Ta9VO25 (space group I-4) was studied in r²SCAN+U, where its total magnetic moment per atom equals 0.00 μ_B/atom.

Within r2SCAN, MgTi2O4 (space group R3m) (wavelength: 633, thickness: 10) is found to have a minimum plasma energy over polarizations of 0.19 eV, a ratio of the second-largest to the largest principal plasma energy of 1, a width of the transparency window above the lowest plasmon of 2.99 eV, an optical reflectance for 633 nm light of 25 %, a plasmonic FOM (−Re ε/Im ε) at 633 nm of 0.83 and a L* value of 46.

Within r2SCAN, Lu4HfO8 (space group Cmc21) is found to have a total magnetic moment per atom of 0.00 μ_B/atom.

ScGa3HO5 (space group C2/m) was studied in Slack's formula on r²SCAN's elastic constants, where its phonon thermal conductivity at room temperature (Slack model) equals 1.6 W/mK.